Computed values

## Sr₂MnO₃ in Immm, No. 71, +0.5% uniaxial strain parallel to [010]
MS1 results
total magnetic moment per atom: 0.54 μB per atom

## Y₂MnRu₃Si₄ in C222, No. 21
r²SCAN results
total magnetic moment per atom: 0.26 μB per atom